Calculated properties

compound; symmetry; theory; energy of formation [eV/atom]
tetragonal HfMo7; P4/mmm, #123; MACE-MPA-0 (machine-learned potential); -0.05
rhombohedral CaTlInPbI6; R3, #146; PBEsol; -1.03